DFT results

Crystal & Space group & System & Theory & Unit-cell edge length a [Å] & c-axis lattice parameter [Å] & Doped-site bond distance d_avg, averaged over the 4 nearest neighbours [Å] & per-atom volume change ΔV/V_0 [%] \\
\hline
Si5C & P-6m2 & Al substitutional on Si (site 3 of 5), 1/30 substitution & r2SCAN meta-GGA & 3.567 & 18.24 & 2.355 & 0.395 \\